DFT results

| Formula | Symmetry | Case | Method | Remark | Isotropic hyperfine interaction constant A_iso for ⁸⁷Sr [MHz] | Axial hyperfine constant b(⁸⁷Sr) (with A∥ = a + 2b) [MHz] |
|---|---|---|---|---|---|---|
| polar orthorhombic hafnium oxide | Pca2₁ | strontium replacing hafnium adjacent to strontium replacing hafnium, charge -1, spin 1/2, about C1 symmetry, nucleus: Sr with 8 O at 2.33 to 2.96 Å, part of the defect, 2.33 Å from the atom with the most spin | DD-PBE0 on HSE06 geometries | the electron may be partly the host's own; the isotropic part lacks core polarization | -18.9 | -6.98 |